First-principles data

crystal & symmetry & functional & result \\
\hline
orthorhombic Bi2 Nb1 Rh2 Sc1 & Pmn2_1, No. 31 & r2SCAN shifted to the HSE06 gap & n(0) 4.26; electronic contribution to the dielectric constant 18.2; index of refraction n for 589 nm light 5.97; static electronic birefringence 0.009; Δn at 589 nm 0.113; direct-transition absorption onset at α = 1 × 10⁴ cm⁻¹ 1.52 eV \\
orthorhombic F5 Pd2 Tl1 & Imma, No. 74 & r2SCAN shifted to the HSE06 gap & n(0) 1.88; electronic contribution to the dielectric constant 3.54; index of refraction n for 589 nm light 1.96; static electronic birefringence 0.081; Δn at 589 nm 0.090; direct-transition absorption onset at α = 1 × 10⁴ cm⁻¹ 2.68 eV \\
orthorhombic Cd1 O6 Pt3 & Cmmm, No. 65 & r2SCAN shifted to the HSE06 gap & n(0) 3.07; electronic contribution to the dielectric constant 9.42; index of refraction n for 589 nm light 3.00; static electronic birefringence 0.454; Δn at 589 nm 0.701; direct-transition absorption onset at α = 1 × 10⁴ cm⁻¹ 1.36 eV \\
orthorhombic Zr2MoO4(PO4)2 (zirconium molybdate phosphate) & Pbcn, No. 60 & r2SCAN shifted to the HSE06 gap & n(0) 1.77; electronic contribution to the dielectric constant 3.12; index of refraction n for 589 nm light 1.80; static electronic birefringence 0.013; Δn at 589 nm 0.016; reciprocal dispersive power 32 \\
rhombohedral Ba3Mn2O8 (barium manganate(V)) & R-3m, No. 166 & r2SCAN+U shifted to the HSE06 gap & n(0) 2.01; electronic contribution to the dielectric constant 4.04; index of refraction n for 589 nm light 2.07; static electronic birefringence 0.033; Δn at 589 nm 0.036; reciprocal dispersive power 22 \\
CaCr2O7 & P21 & r2SCAN shifted to the HSE06 gap & n(0) 1.92; electronic contribution to the dielectric constant 3.70; index of refraction n for 589 nm light 2.00; static electronic birefringence 0.043; Δn at 589 nm 0.037; reciprocal dispersive power 16 \\
tetragonal ordered Hf0.25Zr0.75O2 & I-42m, No. 121 & r2SCAN shifted to the HSE06 gap & n(0) 2.14; electronic contribution to the dielectric constant 4.59; index of refraction n for 589 nm light 2.18; static electronic birefringence 0.099; Δn at 589 nm 0.107; reciprocal dispersive power 42 \\
rhombohedral As6 Ca1 O24 Ti4 & R-3, No. 148 & r2SCAN shifted to the HSE06 gap & n(0) 1.86; electronic contribution to the dielectric constant 3.46; index of refraction n for 589 nm light 1.90; static electronic birefringence 0.007; Δn at 589 nm 0.008; reciprocal dispersive power 27 \\
monoclinic CsCmW2O8 & C2/c, No. 15 & r2SCAN shifted to the HSE06 gap & n(0) 2.09; electronic contribution to the dielectric constant 4.36; index of refraction n for 589 nm light 2.14; static electronic birefringence 0.055; Δn at 589 nm 0.060; reciprocal dispersive power 32 \\
monoclinic C6H4Br2O & P2_1/c, No. 14 & r2SCAN+rVV10 shifted to the HSE06 gap & n(0) 1.85; electronic contribution to the dielectric constant 3.41; index of refraction n for 589 nm light 1.90; static electronic birefringence 0.225; Δn at 589 nm 0.250; reciprocal dispersive power 24 \\
ZnBeS2 & Pmn21 & r2SCAN shifted to the HSE06 gap & n(0) 2.26; electronic contribution to the dielectric constant 5.13; index of refraction n for 589 nm light 2.33; static electronic birefringence 0.034; Δn at 589 nm 0.039; reciprocal dispersive power 26 \\
orthorhombic AgC6F5 (pentafluorophenylsilver) & Cmcm, No. 63 & r2SCAN+rVV10 shifted to the HSE06 gap & n(0) 1.81; electronic contribution to the dielectric constant 3.28; index of refraction n for 589 nm light 1.87; static electronic birefringence 0.349; Δn at 589 nm 0.390; reciprocal dispersive power 19 \\